First-principles data

r²SCAN+U predicts that CoTeO₄ in P2₁/c has a m*_h,b of 5.2 m₀, a hole mass 11° off the c-axis of 6.2 m₀ and a hole effective mass at 11° from the a* axis of 11 m₀.
r²SCAN gives RaIrF6 in R-3m an in-plane (ab) hole effective mass of 14 m₀ and a c-axis hole mass m_h,c of 15 m₀.
r²SCAN predicts that Sr2Pt3O8 in R-3m has an in-plane (ab) hole effective mass of 2.6 m₀ and a c-axis hole mass m_h,c of 1.7 m₀.
r²SCAN+U predicts that K₃Mn₂Cl₂F₅ in I4/mmm has an in-plane (ab) hole effective mass of 18 m₀ and a c-axis hole mass m_h,c of 8.8 m₀.